Computed values

Formula  Space group  Method  Remark  Excess enthalpy over a mechanical mixture of I4/mmm Rb₆Au₄BrCl and I4/mmm K₆Au₄BrCl [meV atom⁻¹]
K₄Rb₂Au₄BrCl  I4̄m2, #119  HSE06  doubtful: it includes the strain energy of another functional's geometry  0.306